Calculated properties

Compound & Theory & Remark & Result \\
\hline
cubic GaN crystal with 10^15 magnesium atoms per cubic centimeter, grown at 1020 °C and anion share 1 in a hydrogen ambient of 10^0 bar and subsequently heat-treated at 975 °C & r²SCAN & hydrogen from H2 or its compound with the anion, whichever gives it the lower chemical potential & Fermi level E_F at T = 300 K 0.297 eV; acceptor transition level relative to the VBM 0.127 eV \\
ZnO (dopant: Li, doping density: 10^15/cm³, growth: 1050 °C at anion share 0.87) & r²SCAN & - & Fermi level E_F at T = 300 K 0.294 eV; acceptor transition level relative to the VBM 0.234 eV; common logarithm of the solubility per cubic centimeter 20.86; dopant chemical potential relative to saturation -2.01 eV \\